Task: estimate the HSE06 result for TiAuAl [F$\bar{4}$3m] (cell parameters taken from ZrAuAl).
Answer: calculated smallest direct gap 1.124 eV

Q: What does DD-RSH-CAM give for CuInGeS$_{4}$ [I$\bar{4}$] (+2% equibiaxial strain in (100))?
A: The calculated smallest direct gap is 2.825 eV.

Q: What does HISS give for RbBe$_{2}$F$_{5}$ [C2] ([001]–[010] shear strain: +2.25%)?
A: The calculated smallest direct gap is 10.52 eV, the total energy per atom referenced to zero strain is 0.257 meV/atom and the stress in shear is 0.249 GPa.

Task: estimate the HSE06 result for Zr$_{2}$N$_{2}$Se [P6$_{3}$/mmc] (+0.5% equibiaxial strain in (0001)).
Answer: calculated smallest direct gap 2.443 eV, total energy per atom referenced to zero strain 0.787 meV/atom and mean biaxial stress (tension positive) 1.656 GPa